Computed values

Compound & Case & Functional & Remark & Nuclear quadrupole coupling constant C_Q of ⁷¹Ga [MHz] \\
\hline
low-density non-crystalline InGaZnO$_4$ (mass density 5.24 g/cm³) & Ga atom (bonded to 4 O; 2.53 Å from the defect) at an O vacancy holding one H (charge -1; as H on metal; the missing O was bonded to 2 Ga and 1 Zn; nearest metals Ga at 1.4 Å, Ga at 1.4 Å, Zn at 1.9 Å, Ga at 3.8 Å and In at 3.8 Å) & HSE06 on r2SCAN geometries & such values missed their lab check; a learned potential made the glass; metals trap two of the electrons, and in HSE06 such forms are almost never as stable as charge +1 & -16.1 \\